NbRh in Pmma
functional: DFT (r2SCAN)
nearest neighbours (Nb–Rh): 2.74 Å

Mg3RhAg2In3 in P-62m
functional: DFT (r2SCAN)
mean Bader charge (Mg): 1.55 e
mean Bader charge (Rh): -1.33 e
mean Bader charge (Ag): -1.31 e
mean Bader charge (In): -0.23 e

RbSrAlF6 in Imma
functional: DFT (r2SCAN)
quadrupole coupling size (Sr): 59.3 MHz
highest NQR line (Sr): 9.51 MHz
field gradient Vzz (Al): 2.77 ×10²¹ V/m²
field gradient's asymmetry (Al): 0.00
quadrupole coupling size (Al): 9.83 MHz
highest NQR line (Al): 2.95 MHz

SrIrPdGe2 in P4/nmm
functional: DFT (r2SCAN)
interband ε2 (0.5 eV): 73
interband ε2 (0.75 eV): 53
interband ε2 (1 eV): 44
interband ε2 (1.25 eV): 32
interband ε2 (1.5 eV): 21
interband ε2 (2 eV): 9.4